Computed values

Pt2TiO6 [P4_2/mnm], temperature: 300, mass of: Ti, mass: 195.1
functional: Boltzmann equation in r²SCAN+U, with Ti's mass set to 195.1
κC/(κP + κC) at room temperature (phonon BTE, r2SCAN+U, mass substitution on one element): 1.46 %
τ_4ph⁻¹/τ_tot⁻¹ of heat-carrying modes (300 K, BTE, r²SCAN+U, modified mass for one element): 4.9 %
phonon mean free path at 50% cumulative lattice thermal conductivity at room temperature (BTE, r2SCAN+U, one element's mass changed): 81.0 nm
r²SCAN+U phonon BTE thermal conductivity in the a direction at room temperature with a modified mass for one atomic species: 22.33 W/mK
lattice thermal conductivity along the b axis at room temperature (BTE, r2SCAN+U) with the atomic mass of one element modified: 22.33 W/mK
κph ∥ c (300 K, phonon BTE, r2SCAN+U, mass of one atomic species changed): 24.69 W/mK

melilite-type K2CoV2O7
functional: r²SCAN+U
bulk modulus B: 42 GPa

CsMg3GeBi [P4/nmm]
functional: HSE06 hybrid DFT
enthalpy of formation: -0.42 eV/atom

Mn3Ni2Cu [P-3m1]
functional: r2SCAN meta-GGA
theoretical band gap: 0.00 eV